Computed values

## RuRh3In4 (space group P4/mmm)
r2SCAN results
absorptive part of the interband relative permittivity at 3 eV: 11
absorptive part of the interband relative permittivity at 5 eV: 8.2

## TaPd12Zn3 (space group P4/mmm)
r2SCAN results
absorptive part of the interband relative permittivity at 0.5 eV: 81
absorptive part of the interband relative permittivity at 0.75 eV: 70
absorptive part of the interband relative permittivity at 1 eV: 37
absorptive part of the interband relative permittivity at 1.25 eV: 27
absorptive part of the interband relative permittivity at 1.5 eV: 29
absorptive part of the interband relative permittivity at 2 eV: 30

## Mg3Pd4In (space group I4/mmm)
r2SCAN results
absorptive part of the interband relative permittivity at 3 eV: 5.8
absorptive part of the interband relative permittivity at 5 eV: 4.8

## Li4CeCu3F12 (space group Im-3)
r2SCAN+U results
absorptive part of the interband relative permittivity at 0.5 eV: 0.00
absorptive part of the interband relative permittivity at 0.75 eV: 0.00
absorptive part of the interband relative permittivity at 1 eV: 0.00
absorptive part of the interband relative permittivity at 1.25 eV: 0.00
absorptive part of the interband relative permittivity at 1.5 eV: 0.00
absorptive part of the interband relative permittivity at 2 eV: 0.05

## Mg2TaNb3N6 (space group C2/m)
r2SCAN results
absorptive part of the interband relative permittivity at 3 eV: 5.7
absorptive part of the interband relative permittivity at 5 eV: 4.5

## LaMg4Cu (space group P-62m)
r2SCAN results
absorptive part of the interband relative permittivity at 3 eV: 8.5
absorptive part of the interband relative permittivity at 5 eV: 3.9

## Nb4SnSiC2 (space group P-6m2)
r2SCAN results
absorptive part of the interband relative permittivity at 0.5 eV: 38
absorptive part of the interband relative permittivity at 0.75 eV: 52
absorptive part of the interband relative permittivity at 1 eV: 51
absorptive part of the interband relative permittivity at 1.25 eV: 26
absorptive part of the interband relative permittivity at 1.5 eV: 23
absorptive part of the interband relative permittivity at 2 eV: 23

## ScPdZn2 (space group Fm-3m)
r2SCAN results
absorptive part of the interband relative permittivity at 0.5 eV: 15
absorptive part of the interband relative permittivity at 0.75 eV: 17
absorptive part of the interband relative permittivity at 1 eV: 20
absorptive part of the interband relative permittivity at 1.25 eV: 18
absorptive part of the interband relative permittivity at 1.5 eV: 21
absorptive part of the interband relative permittivity at 2 eV: 13

## Sr3Cu4Al2 (space group C2/m)
r2SCAN results
absorptive part of the interband relative permittivity at 3 eV: 4.0
absorptive part of the interband relative permittivity at 5 eV: 4.9

## La2Pd4Ge3Bi (space group P-4m2)
r2SCAN results
absorptive part of the interband relative permittivity at 0.5 eV: 72
absorptive part of the interband relative permittivity at 0.75 eV: 40
absorptive part of the interband relative permittivity at 1 eV: 29
absorptive part of the interband relative permittivity at 1.25 eV: 25
absorptive part of the interband relative permittivity at 1.5 eV: 14
absorptive part of the interband relative permittivity at 2 eV: 12

## Cu3Se4 (space group C2/m)
r2SCAN results
absorptive part of the interband relative permittivity at 0.5 eV: 71
absorptive part of the interband relative permittivity at 0.75 eV: 37
absorptive part of the interband relative permittivity at 1 eV: 24
absorptive part of the interband relative permittivity at 1.25 eV: 14
absorptive part of the interband relative permittivity at 1.5 eV: 10
absorptive part of the interband relative permittivity at 2 eV: 8.8

## La2Ni4ZnSn3 (space group P-4m2)
r2SCAN results
absorptive part of the interband relative permittivity at 3 eV: 9.2
absorptive part of the interband relative permittivity at 5 eV: 7.6

## NaTcRhP2 (space group I-4m2)
r2SCAN results
absorptive part of the interband relative permittivity at 0.5 eV: 37
absorptive part of the interband relative permittivity at 0.75 eV: 17
absorptive part of the interband relative permittivity at 1 eV: 12
absorptive part of the interband relative permittivity at 1.25 eV: 14
absorptive part of the interband relative permittivity at 1.5 eV: 17
absorptive part of the interband relative permittivity at 2 eV: 17

## Zr2Zn3Sn (space group Fmmm)
r2SCAN results
absorptive part of the interband relative permittivity at 3 eV: 16
absorptive part of the interband relative permittivity at 5 eV: 11

## SrPt2GeSb (space group P2_1/m)
r2SCAN results
absorptive part of the interband relative permittivity at 0.5 eV: 55
absorptive part of the interband relative permittivity at 0.75 eV: 41
absorptive part of the interband relative permittivity at 1 eV: 31
absorptive part of the interband relative permittivity at 1.25 eV: 23
absorptive part of the interband relative permittivity at 1.5 eV: 20
absorptive part of the interband relative permittivity at 2 eV: 11

## SrPd2Al3 (space group Cmcm)
r2SCAN results
absorptive part of the interband relative permittivity at 3 eV: 11
absorptive part of the interband relative permittivity at 5 eV: 5.8